First-principles data

PET-OMat-S (machine-learned potential) gives AuCrTe2 in P-3m1, trigonal an elastic stiffness coefficient c11 of 86.66 GPa, an elastic stiffness coefficient c12 of 55.35 GPa, an elastic stiffness coefficient c13 of 51.17 GPa, an elastic stiffness coefficient c33 of 82.64 GPa and an elastic stiffness coefficient c44 of 2.34 GPa.
PET-OMat-S (machine-learned potential) gives InPb3 in Fm-3m, cubic an elastic stiffness coefficient c11 of 34.30 GPa, an elastic stiffness coefficient c12 of 36.78 GPa and an elastic stiffness coefficient c44 of 15.89 GPa.